First-principles data

HISS predicts that a substitutional Cr impurity at the Ti site (CrTi) in rutile titanium(IV) oxide (spin magnetic moments of 1 and 2 μB in charge states +1 and 0, respectively) (remark: depends on the cell's size; this method missed its lab check) has a (1+/0) CTL above the VBM of 0.79 eV and a (1+/0) CTL below the CBM of 3.37 eV.